Within DFT (LDA), the 8-formula-unit anatase TiO2 cell containing 2 Dy_Ti and 1 oxygen vacancy (V_O) (energetically preferred among sampled configurations, mechanically free, P1 structure, axes a ≤ b of the anatase parent cell) (remark: the same calculation in r2SCAN+rVV10 missed its lab check; the anatase cell is probably only metastable; the anatase cell may be better seen as another phase, as it has trigonal-prismatic sites; the anatase cell is partly reconstructed) is found to have a soft TO mode frequency for E ∥ c of 366 cm^-1 and a c-axis soft-mode contribution normalized to the c-axis ionic dielectric constant of 0.08.